Simulation summary

ordered FeGa₄Al₀.₅In₀.₅ in No. 87 by PBEsol (remark: doubtful: the cell and its end members may not have kept one structure) => E_mix (ref. FeGa₄Al and FeGa₄In, both I4/mcm) 5.553 meV atom⁻¹
ordered KPbAs₀.₅Sb₀.₅ in No. 156, neutral native antimony interstitial, 24 atoms/cell by r²SCAN => calculated occupied-unoccupied gap 0.000 eV
Rb₂NiBr₅ in No. 107, (100) surface plane, t_film = 14.9 Å by HSE06 => surface energy γ 0.10 J/m^2
TaW₃, (010)-oriented film, t_film ≈ 9 Å, surface ∥ parent {110}_cubic, outermost Ta → Ti by PBEsol => mean nearest-neighbour distance 2.675 angstrom, out-of-plane distance between the outermost atoms 6.701 angstrom, nearest-neighbor distance between a substituted site and the rest of the film 2.696 angstrom
Mg₂AsPO₇ in No. 8, neutral vacant oxygen site (site 5 of 5), supercell size: 55 atoms, reference: pure elements by rev-vdW-DF2 (remark: doubtful: it includes the strain energy of another functional's geometry) => E_f 2.15 eV
TiCu5 in F-43m by r²SCAN => unit-cell parameter a 6.693 angstrom, ρ 8.099 g cm⁻³, mean nearest-neighbour distance 2.498 angstrom, average bond length from Cu to its 6 closest atoms 2.448 angstrom
ordered CrW₀.₅Mo₀.₅N₂ in No. 187 by r²SCAN => single-crystal elastic constant C33 779.0 GPa, single-crystal elastic constant C44 235.6 GPa, ν_VRH 0.236, aggregate compressional wave velocity VP 8.224 km s⁻¹, S-wave velocity of the polycrystalline material 4.833 km s⁻¹, Debye temperature ΘD from the average sound velocity 762.3 K
MgS in I-43m by PET-MAD-S 1.6 (machine-learned potential) => G_Hill 9.03 GPa, VRH Young's modulus 25.28 GPa, single-crystal elastic constant C11 44.94 GPa, single-crystal elastic constant C12 40.95 GPa, single-crystal elastic constant C44 21.46 GPa, ν_VRH 0.400
Ru₇CuAl₆ in No. 123 by PBEsol => D(E) averaged from about 0.4 eV below to about 0.4 eV above EF 0.886 states/eV per atom, G_Hill 111.9 GPa, VRH Young's modulus 287.7 GPa, single-crystal elastic constant C11 327.0 GPa, single-crystal elastic constant C12 167.7 GPa, single-crystal elastic constant C13 172.6 GPa
NbRu5Si4 in P4/mmm, (101) surface, 8.6 Å film by PBEsol (remark: doubtful) => D(E) averaged from about 0.2 eV below to about 0.2 eV above EF 0.559 states/eV per atom
Rb₂SrSnTe₄ in No. 121, (001) surface plane, t_film = 8.0 Å by HSE06 => calculated smallest direct gap 1.826 eV
Ba₅RhAu₂ in No. 55 by r²SCAN => D(E) averaged from about 0.4 eV below to about 0.4 eV above EF 0.684 states/eV per atom